Calculated properties

According to r2SCAN+SOC, the (100) YAgS2 surface (space group P2/m, monoclinic) (slab thickness = 13.0 Å) has a CBM depth below vacuum of 2.7 eV. At the r2SCAN+rVV10 level, Fe substituting for Nb in Ba3Nb2O7 (space group I4/mmm) (1 in 4) shows a density of electronic states g(E) within roughly 0.4 eV on either side of the Fermi level of 0.188 states/eV per atom, a spin polarization ratio near the Fermi energy of -44.09 %, a total spin magnetic moment of the cell of 3.723 μ_B and a largest atomic spin magnetic moment of 3.653 μ_B. According to r2SCAN+SOC, PdAu2Sn3 (space group R-3c, rhombohedral) (remark: doubtful: it includes the strain energy of another functional's geometry) has a formation energy from the elements of -0.3 eV/atom. According to GFN1-xTB (tight binding), an I(Se) center (site 2 of 4) in TiMo3Se8 (space group P-6m2, hexagonal) (1-in-24 replacement) has a density of electronic states g(E) within roughly 0.4 eV on either side of the Fermi level of 0.437 states/eV per atom. According to vdW-DF3-opt1, Ni4Cu4Zn (space group I4/mmm, tetragonal) has a density of electronic states g(E) within roughly 0.2 eV on either side of the Fermi level of 0.831 states/eV per atom. At the HISS+SOC level, the (100) surface of Li4CuNBr2 (space group Immm) (3.6 Å film) (remark: doubtful: it includes the strain energy of another functional's geometry) shows a surface energy per unit area of 0.6 J/m². At the r2SCAN meta-GGA level, Fe substituting for Co in CoB (space group I41/amd) (1 in 16) (remark: doubtful: it includes the strain energy of another functional's geometry) shows a substitution energy E_sub of -0.1 eV. At the BEEF-vdW level, the (010) ordered PbSe0.8Te0.2 surface (space group Immm, orthorhombic) (slab thickness = 9.3 Å) shows an ionisation energy of 4.7 eV. At the r2SCAN+rVV10 level, the (100) LaRh2B2N surface (space group I4/mmm, tetragonal) (slab thickness = 7.7 Å) shows a work function Φ of 3.8 eV. At the r2SCAN meta-GGA level, a Ti(Al)^× center in CuAlTiS4 (space group Imma, orthorhombic) (periodic cell with 28 atoms) shows a density of electronic states g(E) within roughly 0.4 eV on either side of the Fermi level of 0.315 states/eV per atom. According to r2SCAN meta-GGA, Li3Nb2VCo3Al3 (space group Cc, monoclinic) has a formation energy from the elements of -0.1 eV/atom. According to DFT (PBEsol), the (001) surface of Rb (space group I4/mmm) (16.0 Å film) has a surface energy per unit area of 0.1 J/m². At the DFT (PBEsol) level, a Ba(i)^× center in Ba2Sr3Ca4 (space group C2/m, monoclinic) (periodic cell with 36 atoms) shows a density of electronic states g(E) within roughly 0.4 eV on either side of the Fermi level of 1.428 states/eV per atom. At the r2SCAN meta-GGA level, a Ga(Al) center (6-fold site) in Cu2Al3 (space group P-3m1, trigonal) (1-in-18 replacement) shows a density of electronic states g(E) within roughly 0.4 eV on either side of the Fermi level of 0.232 states/eV per atom. According to DFT (PBEsol), Si substituting for Ga in TlGaF6 (space group R-3) (1 in 4) has a substitution energy E_sub of -2.8 eV. According to SevenNet-0 (machine-learned potential), Nb4Co3IrPb4 (space group P-43m, cubic) has a K_0 of 139 GPa. According to DFT-LDA, the (100) ordered In0.6Al0.4As0.2Sb0.8 surface (space group C2, monoclinic) (slab thickness = 5.0 Å) has an ionisation energy of 4.9 eV. According to GAM, an As(i)^× center in Ga6AlAsSb6 (space group R3m, rhombohedral) (periodic cell with 42 atoms) has a density of electronic states g(E) within roughly 0.4 eV on either side of the Fermi level of 0.123 states/eV per atom. According to DFT-LDA, an In(Nb) center in FeNbF6 (space group Fm-3m, cubic) (1-in-4 replacement) has a density of electronic states g(E) within roughly 0.4 eV on either side of the Fermi level of 0.534 states/eV per atom, a spin polarization ratio near the Fermi energy of -91.79 %, a total spin magnetic moment of the cell of 14 μ_B and a largest atomic spin magnetic moment of 3.669 μ_B. At the r2SCAN+SOC level, a Va(Sn)^× center (site 3 of 4) in ordered Sn0.4Si0.1Ge0.5 (space group Cm, monoclinic) (30-site supercell, all Δμ = 0 relative to the elemental phases) (remark: doubtful: it includes the strain energy of another functional's geometry) shows an E_f of 1.7 eV. At the DFT (PBEsol) level, La2FeGaC (space group P4/mmm, tetragonal) shows a total magnetic moment per atom of 0.1 μ_B/atom. At the DFT (PBEsol) level, the (11-20) Mn2SnF6 surface (space group P-31m, trigonal) (slab thickness = 8.3 Å) shows a total magnetic moment per atom of 1.1 μ_B/atom. According to vdW-DF-C09, Zr2V3Ir (space group P6_3/mmc, hexagonal) has a density of electronic states g(E) within roughly 0.4 eV on either side of the Fermi level of 1.061 states/eV per atom. At the DFT (PBEsol) level, a Na(Si) center in ZrSiO4 (space group I4_1/amd, tetragonal) (1-in-6 replacement) shows a total spin magnetic moment of the cell of 3 μ_B and a largest atomic spin magnetic moment of 0.769 μ_B. According to DFT-LDA, TaNb3Ru2 (space group Amm2) has a formation energy from the elements of -0.2 eV/atom. According to PBEsol+DMFT, Sr2CuO3 (space group Immm, orthorhombic) has a maximum long-time d-shell magnetic moment in the paramagnetic phase of 0.130 μ_B and a maximum short-time (τ = 0) d-shell moment of 0.759 μ_B. At the SevenNet-l3i5 (machine-learned potential) level, the (010) W5Ag surface (space group Cmmm, orthorhombic) (slab thickness = 13.9 Å) shows a surface energy per unit area of 5.5 J/m². At the DFT-LDA level, a Va(S)^× center (site 4 of 8) in ordered Cd0.375Hg0.5Zn0.125S (space group Pm, monoclinic) (32-site supercell, all Δμ = 0 relative to the elemental phases) (remark: doubtful: it includes the strain energy of another functional's geometry) shows an E_f of 2.9 eV. According to PET-OMat-S+D3(BJ) (machine-learned potential), the (11-20) ZnSe surface (space group R3m, rhombohedral) (slab thickness = 4.0 Å) has a surface energy per unit area of 0.4 J/m². As measured, ZnSe (F-43m) has a surface energy of 0.6 J/m² ((110) face, fracture energy, fracture experiments). At the r2SCAN+D3(BJ) level, Zr3S5Te (space group P31m) shows an average electron effective mass of 0.65 m0. At the HSE06 hybrid DFT level, a N(C) center (site 1 of 3) in Zr6C5O (space group C2/m, monoclinic) (1-in-20 replacement) shows a substitution energy E_sub of -1.8 eV. At the r2SCAN+SOC level, a Va(Mo)^× center (site 5 of 6) in NbMo11Al4 (space group Amm2, orthorhombic) (periodic cell with 32 atoms) shows a density of electronic states g(E) within roughly 0.4 eV on either side of the Fermi level of 0.539 states/eV per atom.